Simulation summary

We ran MACE-MPA-0 (machine-learned potential) on ZrCrGaC in P3m1 and found that its lowest zone-center optical phonon frequency (negative if imaginary) is 41.17 cm-1.

We ran DFT-LDA on TiAl3-type Pd3In (-2% isotropic strain within the (001) plane) and found that its computed bandgap is 0.00 eV.